Relaxed structures from a DFT study of N on O's site near the interface of amorphous HfO2 on amorphous InGaZn4O7

They can include metastable forms and reference structures, such as a clean host or a free molecule. Learned potentials proposed many of the starting structures, and made any amorphous part.

A periodic cell (Ga11Hf40In11NO156Zn44, charge +3), relaxed in r2SCAN:
263
Lattice="11 0 0 0 11 0 0 0 26.5684" pbc="T T T"
O 4.383 8.724 0.373
O 0.183 7.265 0.608
O 3.054 6.542 0.666
O 6.87 8.992 0.744
In 1.266 2.616 0.826
O 9.688 9.5 0.866
Zn 2.36 8.353 0.954
Zn 0.063 10.85 0.97
Zn 7.404 7.086 1.076
O 6.149 5.618 1.32
Zn 5.841 1.905 1.445
Zn 3.255 0.188 1.457
O 1.429 4.561 1.467
O 1.739 10.01 1.484
O 5.171 0.053 1.642
In 7.996 10.559 1.578
Zn 4.292 5.598 1.88
O 10.681 1.6 1.977
Zn 5.531 9.036 2.12
Zn 10.177 7.933 2.196
O 2.507 1.77 2.386
O 5.107 3.509 2.422
O 7.578 1.455 2.536
O 8.798 4.105 2.659
Zn 6.82 4.418 2.707
Ga 9.169 2.352 2.846
O 8.435 7.22 2.753
Zn 1.426 5.234 3.217
O 7.146 9.9 3.452
Zn 0.901 1.767 3.648
O 3.373 5.609 3.613
N 4.344 8.7 3.628
In 3.601 3.104 3.697
O 0.027 6.463 3.692
O 10.232 9.142 3.926
Zn 6.124 0.37 4.13
In 8.973 5.66 4.128
O 4.133 9.855 4.093
O 1.66 3.498 4.373
Zn 8.168 8.619 4.417
O 9.946 1.825 4.52
O 7.009 4.806 4.621
O 2.058 8.255 4.718
Zn 10.069 10.892 4.736
O 4.998 1.912 4.843
Ga 0.261 7.886 4.839
Ga 3.387 6.882 4.971
O 1.333 0.28 5.067
Ga 2.559 9.898 5.339
Zn 6.276 3.28 5.482
O 8.207 7.144 5.645
O 5.03 7.39 5.64
Zn 0.957 4.619 5.888
O 9.975 4.912 5.87
Zn 9.513 3.019 6.139
Zn 6.471 6.083 6.093
O 8.883 10.329 6.132
O 6.045 10.81 6.175
O 2.332 5.977 6.343
Ga 1.18 1.343 6.639
O 0.001 7.847 6.64
Zn 4.665 1.152 6.675
O 7.717 2.367 6.681
Zn 5.42 8.983 6.732
O 5.293 4.457 6.838
Ga 7.661 0.45 6.924
O 0.429 2.976 6.913
O 3.42 9.591 6.908
O 2.85 1.143 7.37
In 9.378 6.541 7.351
Zn 10.169 9.54 7.447
Zn 3.681 5.178 7.601
O 0.074 0.296 7.67
Zn 1.668 7.367 7.864
O 7.584 5.474 7.953
O 6.299 8.285 8.321
O 5.225 1.943 8.399
In 6.541 3.601 8.411
Ga 2.649 10.418 8.489
O 7.633 0.218 8.726
Zn 0.638 3.879 8.724
O 10.829 5.668 8.685
O 9.347 8.348 8.783
O 1.375 9.081 8.795
O 2.593 4.095 8.92
O 3.387 6.842 8.871
Zn 3.323 2.3 9.168
Ga 0.216 0.926 9.417
Zn 4.594 8.298 9.435
Zn 5.707 0.535 9.639
In 6.737 6.423 9.618
O 4.174 10.2 9.606
O 2.02 0.742 9.799
O 10.667 2.603 9.793
In 7.668 9.319 9.825
O 5.327 4.859 9.975
Zn 8.259 1.331 10.419
O 7.367 3.105 10.379
Ga 10.323 5.93 10.443
In 10.928 8.97 10.381
O 10.058 10.897 10.353
In 3.289 5.466 10.505
O 8.465 6.11 10.836
O 6.047 7.979 10.834
O 4.103 2.057 10.987
O 0.579 7.12 11.047
O 6.893 10.981 11.094
Zn 5.59 3.324 11.366
O 8.943 8.876 11.516
In 3.326 10.964 11.533
Zn 8.445 4.255 11.615
O 10.448 4.557 11.687
Zn 10.794 2.629 11.765
O 1.569 9.786 11.904
O 2.294 4.561 12.107
O 3.727 6.888 12.084
Zn 2.086 7.953 12.178
O 9.093 1.618 12.276
Zn 9.398 10.65 12.256
Zn 2.785 2.638 12.406
Zn 8.327 7.373 12.548
Ga 5.178 7.946 12.581
O 4.717 9.734 12.584
O 1.036 1.823 12.969
Zn 6.378 10.789 12.953
O 5.154 4.014 13.143
Zn 0.551 5.456 13.082
O 3.739 0.959 13.43
O 6.571 7.026 13.401
O 8.199 4.12 13.54
Zn 3.494 5.109 13.629
Zn 1.047 10.881 13.701
O 6.563 1.625 13.774
O 1.404 7.121 13.777
Ga 8.292 2.292 13.854
O 9.589 6.665 13.864
O 10.221 9.986 13.87
Zn 6.5 5.085 13.965
Zn 10.767 8.139 14.325
O 7.173 9.597 14.286
O 2.976 3.205 14.418
O 10.942 4.275 14.638
Zn 4.095 10.27 14.598
Hf 4.832 2.239 14.679
O 4.538 8.205 14.714
O 2.203 9.738 14.871
Hf 1.153 2.703 14.987
O 9.337 1.539 15.169
Hf 9.305 5.283 15.352
O 3.13 5.769 15.432
Hf 2.595 7.727 15.417
Hf 8.757 10.343 15.364
Hf 6.521 7.851 15.52
O 1.002 0.87 15.611
O 7.285 5.905 15.601
O 4.782 0.683 16.007
O 5.137 3.776 16.024
O 8.492 8.356 16.107
O 8.23 3.778 16.227
O 0.661 7.972 16.16
O 7.559 0.48 16.547
O 10.259 10.031 16.628
O 1.847 3.327 16.825
Hf 1.331 10.289 16.869
O 5.402 6.57 17.024
O 5.895 9.105 17.01
Hf 3.418 4.63 17.091
O 9.848 6.048 17.143
Hf 8.767 2.082 17.202
O 2.925 8.775 17.189
Hf 6.623 4.727 17.367
Hf 10.097 8.066 17.447
Hf 5.869 0.067 17.651
O 1.961 0.705 18.099
O 10.272 3.53 18.083
Hf 4.489 7.931 18.193
O 10.172 1.053 18.311
O 7.276 2.854 18.322
O 2.994 6.214 18.306
Hf 0.936 2.319 18.523
O 4.908 4.26 18.492
O 7.705 5.8 18.746
O 0.336 9.409 18.659
O 8.774 8.674 18.939
O 7.511 0.262 19.02
O 4.745 9.887 18.963
O 5.123 1.499 19.219
Hf 9.575 5.113 19.183
O 2.337 3.791 19.259
O 0.342 6.871 19.394
Hf 9.393 10.617 19.558
O 5.682 7.448 19.847
Hf 4.214 3.234 20.081
Hf 1.912 5.693 20.056
Hf 7.224 1.978 20.276
Hf 7.689 7.716 20.319
O 8.652 3.638 20.401
Hf 1.078 8.752 20.372
O 0.635 2.002 20.545
Hf 4.364 10.976 20.542
O 2.813 7.595 20.577
O 2.407 10.304 20.556
O 10.959 4.678 20.768
O 8.992 1.113 20.867
O 9.014 6.419 20.934
O 5.928 3.399 21.12
O 10.897 10.333 21.077
O 3.339 1.67 21.183
O 3.644 5.059 21.179
O 8.371 9.521 21.33
O 6.18 0.522 21.447
Hf 10.006 2.735 21.58
Hf 4.71 7.399 21.657
Hf 1.602 0.703 21.811
O 4.721 9.46 21.891
O 10.959 8 22.145
O 6.723 8.008 22.22
O 1.46 6.003 22.334
Hf 10.298 5.884 22.405
O 7.914 2.534 22.72
O 5.748 5.891 22.686
Hf 6.555 10.074 22.736
Hf 9.86 9.893 22.846
Hf 6.598 4.08 22.941
O 10.884 1.158 22.98
O 1.854 3.373 23.043
O 1.71 9.739 23.027
Hf 3.086 4.799 23.142
O 10.361 3.943 23.233
O 8.323 5.512 23.407
O 3.597 7.348 23.369
Hf 1.562 7.742 23.512
O 8.263 10.891 23.618
O 4.693 3.514 23.658
O 2.405 1.038 23.786
O 8.808 8.328 23.888
Hf 7.159 7.055 24.091
O 5.696 0.538 24.278
Hf 0.592 2.536 24.447
O 0.041 6.729 24.585
O 5.837 8.799 24.6
Hf 7.81 1.569 24.661
O 10.84 9.653 24.74
Hf 4.033 1.981 24.86
Zn 9.181 4.201 24.915
O 2.603 5.779 24.897
O 7.229 3.632 24.97
Hf 1.812 10.5 24.965
O 9.575 2.141 25.131
O 5.658 6.141 25.295
O 2.256 8.506 25.353
Hf 4.09 7.319 25.458
O 2.412 2.944 25.649
Hf 9.876 8.106 25.679
O 0.032 4.123 25.815
O 3.627 0.126 25.919
O 8.293 6.886 25.926
O 0.796 0.934 26.032
Hf 5.59 10.265 26.034
Zn 5.969 4.434 26.246
O 7.264 0.494 26.381
O 5.161 2.638 26.364
Hf 1.18 5.69 26.351

A periodic cell (Ga11Hf40In11NO156Zn44, charge +4, net moment 1 μB), relaxed in r2SCAN:
263
Lattice="11 0 0 0 11 0 0 0 26.5684" pbc="T T T"
O 4.388 8.619 0.186
O 0.046 7.178 0.567
O 2.973 6.538 0.674
In 1.487 2.518 0.842
Zn 2.49 8.419 0.942
O 6.798 8.982 0.868
O 9.711 9.495 0.864
Zn 0.061 10.872 0.991
Zn 7.352 7.119 1.133
O 1.804 10.076 1.339
O 1.346 4.49 1.443
O 6.104 5.618 1.358
Zn 5.926 1.794 1.46
O 5.174 10.99 1.498
In 8.003 10.521 1.589
O 10.83 1.62 1.979
Zn 4.334 6.004 2.008
Zn 3.316 0.023 2.126
Zn 10.169 7.93 2.202
O 7.782 1.468 2.268
Zn 5.571 9.16 2.417
O 2.613 1.824 2.465
O 5.33 3.288 2.499
O 8.846 4.15 2.667
Zn 6.871 4.394 2.725
Ga 9.273 2.393 2.762
O 8.421 7.267 2.783
Zn 1.411 5.152 3.213
N 4.544 7.78 3.221
O 7.072 9.977 3.549
O 3.409 5.399 3.615
Zn 0.957 1.814 3.696
In 3.704 3.181 3.733
O 0.084 6.491 3.655
O 10.268 9.164 3.909
O 3.98 10.503 3.958
In 9.016 5.715 4.134
Zn 5.768 0.19 4.38
O 1.686 3.508 4.418
O 9.943 1.869 4.485
O 2.2 8.291 4.55
Zn 8.205 8.707 4.475
O 7.051 4.875 4.635
Zn 10.134 10.933 4.711
Ga 3.525 6.886 4.835
Ga 0.399 7.939 4.771
O 5.025 2.035 4.988
O 1.274 0.277 5.064
Ga 2.727 9.984 5.143
Zn 6.359 3.338 5.492
O 8.264 7.194 5.675
Zn 1.016 4.652 5.907
O 10.027 4.947 5.868
O 5.016 7.316 5.853
Zn 9.55 3.048 6.098
Zn 6.534 6.115 6.147
O 8.879 10.367 6.084
O 2.394 6.046 6.271
O 5.99 10.829 6.378
Ga 1.184 1.335 6.616
O 0.108 7.916 6.584
O 7.756 2.405 6.723
Zn 4.676 1.317 6.756
Zn 5.353 8.977 6.782
Ga 7.681 0.488 6.92
O 0.452 2.975 6.922
O 5.328 4.455 6.891
O 3.275 9.475 6.868
In 9.453 6.563 7.333
O 2.854 1.131 7.378
Zn 10.185 9.55 7.351
Zn 3.714 5.262 7.545
Zn 1.967 7.661 7.588
O 0.11 0.273 7.684
O 7.593 5.54 7.986
In 6.582 3.648 8.429
O 6.343 8.35 8.399
Ga 2.654 10.467 8.433
O 5.216 2.015 8.514
O 7.703 0.27 8.736
Zn 0.622 3.875 8.713
O 10.691 5.576 8.731
O 9.402 8.388 8.754
O 2.586 4.153 8.919
O 3.472 6.904 8.852
O 1.477 9.092 8.87
Zn 3.314 2.363 9.195
Ga 0.215 0.923 9.412
Zn 4.609 8.368 9.472
Zn 5.764 0.519 9.583
In 6.7 6.481 9.634
O 4.183 10.265 9.582
O 2.025 0.797 9.806
O 10.638 2.588 9.8
In 7.727 9.355 9.806
O 5.317 4.911 10.058
In 10.937 8.936 10.297
Zn 8.278 1.36 10.411
O 7.347 3.118 10.418
O 10.103 10.877 10.387
In 3.267 5.544 10.464
Ga 10.274 5.917 10.461
O 8.415 6.133 10.876
O 5.993 8.034 10.913
O 4.033 2.105 11.076
O 0.529 7.109 11.094
O 6.908 10.989 11.08
Zn 5.557 3.364 11.37
In 3.275 0.001 11.459
O 8.945 8.883 11.527
Zn 8.407 4.271 11.617
O 10.406 4.546 11.715
Zn 10.754 2.62 11.755
O 1.575 9.81 11.949
O 2.27 4.641 12.109
O 3.688 6.919 12.156
Zn 2.022 7.96 12.196
O 9.083 1.594 12.292
Zn 2.686 2.734 12.326
Zn 9.451 10.633 12.262
Zn 8.286 7.383 12.522
Ga 5.133 8.004 12.63
O 4.684 9.861 12.65
Zn 6.435 10.802 12.921
O 1.022 1.814 12.959
Zn 0.533 5.472 13.06
O 5.144 4.043 13.188
O 6.548 7.079 13.445
O 3.651 0.925 13.503
O 8.176 4.116 13.556
Zn 3.508 5.182 13.589
Zn 1.061 10.842 13.692
O 6.533 1.633 13.762
Ga 8.274 2.282 13.843
O 9.543 6.644 13.847
O 1.343 7.144 13.821
Zn 6.496 5.137 13.952
O 10.203 10.005 13.951
O 2.986 3.079 14.33
Zn 10.671 8.13 14.324
O 7.141 9.632 14.331
O 10.943 4.242 14.619
Hf 4.868 2.304 14.718
O 4.517 8.218 14.714
Zn 4.125 10.253 14.671
O 2.221 9.761 14.903
Hf 1.122 2.654 14.963
O 9.316 1.547 15.176
Hf 9.283 5.234 15.288
O 3.092 5.754 15.42
Hf 2.571 7.734 15.406
Hf 8.718 10.351 15.395
Hf 6.553 7.86 15.537
O 0.934 0.85 15.645
O 7.284 5.913 15.619
O 4.768 0.69 15.991
O 5.119 3.787 16.055
O 0.585 8.142 16.146
O 8.562 8.37 16.1
O 8.188 3.76 16.221
O 7.497 0.518 16.514
O 1.882 3.314 16.762
O 10.145 10.158 16.888
Hf 1.325 10.263 16.888
O 5.38 6.575 17.009
O 5.895 9.112 17.013
Hf 3.401 4.675 17.135
O 9.852 5.957 17.082
Hf 8.718 2.086 17.193
O 2.913 8.764 17.172
Hf 6.624 4.756 17.383
Hf 10.159 7.919 17.555
Hf 5.837 0.082 17.662
O 2.014 0.667 18.102
O 10.246 3.389 18.118
O 10.214 0.932 18.214
Hf 4.482 7.938 18.188
O 7.272 2.897 18.339
O 2.959 6.255 18.326
Hf 1.011 2.303 18.476
O 4.911 4.307 18.503
O 0.447 9.263 18.669
O 7.724 5.853 18.752
O 8.77 8.607 18.926
O 7.511 0.283 18.973
O 4.722 9.893 18.969
O 5.122 1.509 19.201
O 2.34 3.815 19.18
Hf 9.59 5.08 19.201
O 0.185 6.688 19.215
Hf 9.318 10.538 19.581
O 5.628 7.403 19.833
Hf 4.213 3.257 20.083
Hf 1.832 5.676 20.079
Hf 7.221 1.999 20.291
Hf 7.663 7.622 20.287
O 8.646 3.655 20.418
O 0.65 2.001 20.474
Hf 1.137 8.85 20.452
O 2.738 7.56 20.637
O 2.425 10.358 20.609
Hf 4.389 10.998 20.561
O 9.011 1.149 20.77
O 10.97 4.65 20.761
O 8.979 6.359 20.987
O 5.92 3.425 21.103
O 10.872 10.37 21.054
O 3.36 1.702 21.173
O 3.564 4.994 21.193
O 8.36 9.509 21.27
O 6.204 0.512 21.421
Hf 10.039 2.745 21.553
Hf 4.701 7.376 21.672
Hf 1.6 0.78 21.84
O 4.733 9.442 21.875
O 10.977 7.97 22.064
O 6.73 7.965 22.159
O 1.412 5.933 22.345
Hf 10.243 5.886 22.495
O 7.862 2.52 22.701
O 5.753 5.876 22.652
Hf 6.608 10.013 22.69
O 1.75 3.23 22.94
Hf 9.924 9.833 22.856
O 10.854 1.181 22.955
Hf 6.533 4.05 22.96
O 1.593 9.722 23.012
Hf 2.962 4.67 23.144
O 10.318 3.935 23.206
O 3.581 7.325 23.372
O 8.271 5.412 23.522
Hf 1.548 7.706 23.49
O 4.63 3.464 23.614
O 8.305 10.847 23.557
O 2.429 0.98 23.762
O 8.865 8.223 23.778
Hf 7.137 7.068 24.102
O 5.735 0.582 24.223
Hf 0.542 2.508 24.486
O 10.989 6.717 24.511
O 6.003 8.834 24.508
Hf 7.754 1.453 24.638
Hf 4.063 1.86 24.807
O 10.78 9.674 24.762
Zn 9.116 4.117 24.887
O 2.527 5.696 24.881
O 7.132 3.52 25.019
Hf 1.828 10.467 25.003
O 9.517 2.161 25.124
O 5.64 6.084 25.264
O 2.169 8.438 25.325
Hf 4.003 7.18 25.441
O 2.443 2.915 25.578
O 10.992 4.128 25.724
Hf 9.855 8.102 25.679
O 3.667 0.042 25.771
O 8.2 6.995 25.93
O 0.783 0.94 25.986
Hf 5.569 10.176 26.058
O 7.301 0.359 26.296
Zn 5.928 4.444 26.328
O 5.208 2.624 26.363
Hf 1.112 5.648 26.385

A periodic cell (Ga11Hf40In11NO156Zn44, charge +3), relaxed in r2SCAN:
263
Lattice="11 0 0 0 11 0 0 0 26.5684" pbc="T T T"
O 4.281 8.762 0.522
O 2.948 6.603 0.642
O 0.153 7.292 0.633
In 1.454 2.489 0.863
Zn 2.016 8.313 0.919
O 6.477 8.559 0.942
O 9.483 9.473 0.924
Zn 10.867 10.883 0.949
Zn 7.482 6.797 1.138
O 1.685 10.11 1.236
O 6.182 5.39 1.335
Zn 5.905 1.828 1.438
O 1.346 4.483 1.396
N 5.181 8.191 1.492
O 5.305 10.999 1.466
In 7.63 10.344 1.693
Zn 4.471 6.158 1.835
Zn 3.366 10.934 1.925
O 10.787 1.595 2.01
Zn 10.103 7.968 2.237
O 7.722 1.328 2.394
O 2.628 1.731 2.441
O 5.359 3.195 2.622
Ga 9.222 2.28 2.824
O 8.817 4.043 2.79
Zn 6.862 4.326 2.808
O 8.43 7.173 2.768
Zn 1.458 5.239 3.103
O 3.447 5.615 3.449
Zn 5.244 8.816 3.391
Zn 0.968 1.791 3.663
In 3.673 3.183 3.668
O 0.079 6.454 3.691
O 6.947 9.831 3.679
O 4.023 10.372 3.852
O 10.255 9.143 3.954
In 8.969 5.693 4.167
Zn 5.769 0.346 4.296
O 1.708 3.546 4.296
O 9.978 1.822 4.539
O 2.182 8.281 4.47
O 6.976 4.955 4.689
Zn 8.25 8.821 4.721
Ga 0.391 7.906 4.78
Zn 10.196 10.911 4.768
Ga 3.354 6.811 4.882
O 4.961 2.046 5.038
O 4.998 7.65 5.034
O 1.321 0.279 5.055
Ga 2.732 9.974 5.083
Zn 6.287 3.396 5.511
O 8.242 7.187 5.716
Zn 0.975 4.607 5.795
O 10.009 4.911 5.867
Zn 9.533 3.014 6.119
O 8.91 10.296 6.114
O 2.4 5.92 6.22
Zn 6.434 6.282 6.185
O 6.012 10.796 6.299
Ga 1.208 1.335 6.619
O 0.091 7.851 6.587
Zn 5.263 8.962 6.601
O 7.741 2.351 6.698
Zn 4.681 1.224 6.777
O 3.347 9.57 6.78
Ga 7.681 0.437 6.903
O 0.49 2.989 6.884
O 5.372 4.566 6.92
In 9.458 6.512 7.322
O 2.853 1.128 7.41
Zn 10.292 9.522 7.467
Zn 3.694 5.19 7.59
O 0.041 0.347 7.654
O 5.911 7.585 7.802
Zn 1.552 7.31 7.928
O 7.849 5.306 8.061
In 6.609 3.588 8.424
Ga 2.678 10.398 8.41
O 5.265 1.948 8.507
O 7.662 0.173 8.713
Zn 0.69 3.9 8.678
O 10.995 5.76 8.659
O 3.24 6.78 8.78
O 9.372 8.337 8.759
O 1.337 9.132 8.761
O 2.639 4.068 8.935
Zn 3.34 2.278 9.208
Zn 4.539 8.174 9.262
Ga 0.252 0.95 9.399
In 6.843 6.429 9.474
O 4.223 10.126 9.503
Zn 5.791 0.4 9.572
O 2.052 0.697 9.809
O 10.731 2.634 9.783
O 5.39 4.932 10.01
In 7.989 9.445 9.951
O 10.075 10.925 10.348
O 7.394 3.154 10.426
Ga 10.407 6.006 10.411
Zn 8.27 1.417 10.485
In 3.321 5.476 10.476
O 6.293 8.18 10.473
In 0.116 9.059 10.494
O 8.551 6.189 10.813
O 6.985 0.034 11.124
O 4.079 2.109 11.051
O 0.679 7.153 11.055
Zn 5.595 3.379 11.367
O 3.879 7.256 11.52
In 3.405 10.989 11.506
Zn 8.51 4.338 11.581
O 9.16 8.919 11.625
O 10.528 4.62 11.654
Zn 10.838 2.694 11.75
O 1.646 9.833 11.952
O 2.413 4.698 12.19
Zn 2.232 7.982 12.175
Ga 5.394 8.057 12.194
O 9.151 1.684 12.303
Zn 9.537 10.754 12.32
Zn 2.78 2.686 12.42
Zn 8.447 7.376 12.536
O 4.839 9.763 12.511
O 1.053 1.864 12.969
Zn 6.428 10.87 12.986
Zn 0.589 5.531 13.088
O 5.173 4.041 13.175
O 6.597 7.111 13.216
O 3.794 0.906 13.46
O 8.235 4.192 13.504
Zn 1.142 10.926 13.74
O 6.608 1.681 13.813
Zn 3.517 4.989 13.814
O 1.521 7.182 13.754
Ga 8.329 2.373 13.873
Zn 6.526 5.175 13.867
O 9.69 6.708 13.861
O 10.296 10.049 13.926
Zn 10.856 8.196 14.327
O 7.2 9.638 14.3
O 2.964 3.142 14.428
O 10.943 4.324 14.632
Zn 4.133 10.255 14.609
Hf 4.849 2.227 14.716
O 4.547 8.259 14.8
O 2.229 9.76 14.922
Hf 1.11 2.715 15.01
O 9.389 1.619 15.18
Hf 9.302 5.332 15.341
Hf 8.799 10.367 15.391
O 3.096 5.767 15.508
O 7.264 5.977 15.504
Hf 2.634 7.746 15.457
Hf 6.518 7.929 15.482
O 1.019 0.884 15.635
O 4.815 0.69 16.035
O 5.076 3.777 16.054
O 8.522 8.386 16.098
O 8.197 3.831 16.201
O 0.68 7.974 16.166
O 7.598 0.506 16.557
O 10.286 10.049 16.66
O 1.813 3.339 16.826
Hf 1.356 10.301 16.903
O 5.405 6.573 17.029
O 5.952 9.109 17.045
O 9.833 6.069 17.138
Hf 8.77 2.139 17.198
Hf 3.381 4.632 17.182
O 2.935 8.792 17.235
Hf 6.588 4.757 17.34
Hf 10.113 8.079 17.461
Hf 5.895 0.078 17.68
O 1.965 0.729 18.13
O 10.252 3.554 18.068
Hf 4.518 7.941 18.201
O 10.153 1.076 18.317
O 7.252 2.856 18.301
O 2.997 6.248 18.364
Hf 0.911 2.328 18.535
O 4.907 4.274 18.524
O 7.681 5.794 18.715
O 0.351 9.422 18.674
O 8.776 8.676 18.95
O 7.489 0.256 19.038
O 4.744 9.901 18.971
O 5.105 1.511 19.233
O 2.328 3.821 19.231
Hf 9.542 5.13 19.178
O 0.31 6.887 19.391
Hf 9.377 10.632 19.563
O 5.659 7.458 19.88
Hf 4.192 3.239 20.104
Hf 1.871 5.71 20.088
Hf 7.199 1.997 20.271
Hf 7.672 7.754 20.349
O 8.626 3.646 20.386
Hf 1.042 8.766 20.403
O 0.616 2.017 20.549
O 2.379 10.308 20.608
Hf 4.331 10.982 20.55
O 2.751 7.595 20.661
O 10.93 4.694 20.759
O 8.961 1.127 20.856
O 8.963 6.417 20.934
O 5.905 3.414 21.124
O 10.857 10.347 21.086
O 3.315 1.679 21.2
O 3.591 5.04 21.207
O 8.344 9.527 21.337
O 6.16 0.519 21.431
Hf 9.975 2.74 21.576
Hf 4.679 7.408 21.693
Hf 1.564 0.723 21.846
O 4.691 9.47 21.91
O 10.896 7.996 22.155
O 6.688 8.02 22.256
Hf 10.242 5.883 22.413
O 1.399 5.99 22.36
O 7.867 2.534 22.719
O 5.708 5.905 22.727
Hf 6.549 10.092 22.719
Hf 9.871 9.91 22.888
O 10.823 1.167 22.981
O 1.771 3.329 23.019
Hf 6.556 4.077 22.959
O 1.549 9.756 23.073
O 10.286 3.949 23.209
Hf 3.001 4.753 23.152
O 8.268 5.53 23.429
O 3.544 7.34 23.388
Hf 1.512 7.747 23.522
O 4.638 3.501 23.64
O 8.253 10.926 23.561
O 2.35 1.017 23.803
O 8.73 8.368 23.939
Hf 7.087 7.057 24.136
O 5.678 0.53 24.237
Hf 0.505 2.541 24.48
O 10.994 6.78 24.604
Hf 7.755 1.527 24.675
O 5.708 8.727 24.688
Hf 3.988 1.957 24.834
O 10.755 9.702 24.839
Zn 9.101 4.203 24.899
O 2.547 5.759 24.898
O 7.169 3.602 24.963
O 9.503 2.14 25.143
Hf 1.765 10.519 25.053
O 5.586 6.095 25.348
O 2.248 8.518 25.349
Hf 4.021 7.281 25.446
O 2.388 2.968 25.615
O 10.945 4.175 25.72
Hf 9.798 8.135 25.708
O 3.604 0.104 25.842
O 8.242 6.877 25.945
O 0.717 0.993 26.023
Hf 5.487 10.316 26.017
O 7.309 0.192 26.276
O 5.152 2.528 26.346
Zn 5.898 4.342 26.269
Hf 1.11 5.656 26.339
